First-principles data

## RbScZnBrCl5 in P1
SevenNet-l3i5+D3(BJ) (machine-learned potential) results
enthalpy of formation: -1.86 eV per atom

## Ag2HgSiSSe3 in Cm
PBEsol+D3(BJ) results
remark: doubtful: it includes the strain energy of another functional's geometry
enthalpy of formation: -0.19 eV per atom

## ZrRhPdPt in Pmmm
DFT-LDA results
remark: doubtful: it includes the strain energy of another functional's geometry
enthalpy of formation: -0.89 eV per atom

## Rh7Ga in Fm-3m
HSE06 hybrid DFT results
remark: doubtful: it includes the strain energy of another functional's geometry
enthalpy of formation: -0.23 eV per atom

## SnSi4C in Imm2
HSE06 hybrid DFT results
enthalpy of formation: 0.39 eV per atom

## SrMgO2 in P4/mmm
MACE-MPA-0 (machine-learned potential) results
enthalpy of formation: -2.50 eV per atom

## KY2NbO6 in C2/m
DFT (PBEsol) results
enthalpy of formation: -3.11 eV per atom

## Ti3WCN3 in P4/mmm
r2SCAN meta-GGA results
enthalpy of formation: -1.33 eV per atom

## Pb4SbBiO in I4mm
mBEEF results
enthalpy of formation: -0.24 eV per atom

## Gd2AsO2 in I4/mmm
HSE06 hybrid DFT results
enthalpy of formation: -2.71 eV per atom

## Cu2Au in Cmcm
DFT (PBEsol) results
enthalpy of formation: -0.03 eV per atom

## PbMg2H6 in P4/mmm
r2SCAN meta-GGA results
enthalpy of formation: 0.04 eV per atom

## CaAg5 in F-43m
PBEsol+D3 results
enthalpy of formation: -0.19 eV per atom

## Hf4NiSi in I422
MACE-MPA-0 (machine-learned potential) results
enthalpy of formation: -0.53 eV per atom

## BaS3 in Aea2
r2SCAN meta-GGA results
enthalpy of formation: -1.28 eV per atom

## TiVTa2C4 in P2/m
PET-MAD-S 1.6 (machine-learned potential) results
enthalpy of formation: -0.79 eV per atom

## CdIn2Se4 (cadmium indium selenide) in I422
optB88-vdW results
enthalpy of formation: -0.35 eV per atom

## ZrGa2Al3 in P-4m2
r2SCAN+SOC results
enthalpy of formation: -0.28 eV per atom

## MoPt2Se4Te2 in C2/m
HSE06 hybrid DFT results
remark: doubtful: it includes the strain energy of another functional's geometry
enthalpy of formation: -0.33 eV per atom

## ordered Cd0.25Hg0.75SnSe in P3m1
DFT-LDA results
remark: doubtful: it includes the strain energy of another functional's geometry
enthalpy of formation: -0.23 eV per atom

## Sr2PtAuN in P4/mmm
DFT (PBEsol) results
enthalpy of formation: -0.71 eV per atom

## EuZn2GaSi in I4mm
TM results
enthalpy of formation: -0.49 eV per atom

## HfInSeS in R3m
DFT (PBEsol) results
enthalpy of formation: -1.05 eV per atom

## VPd6In in P4/mmm
PET-OMat-S (machine-learned potential) results
enthalpy of formation: -0.38 eV per atom